amorphous SiO$_{2}$ (1.4 free OH nm⁻²), one impact of a neutral 15 eV Ar atom, incident along the normal, aimed at a point 0.1 Å from the highest Si atom, on a line that passes 1.28 Å from O at the top and 1.96 Å from H 0.1 Å above the top, slab at 0 K; r2SCAN molecular dynamics (remark: one trajectory, not a mean; a learned potential made the glass); maximum H recoil energy in the slab: 0.18 eV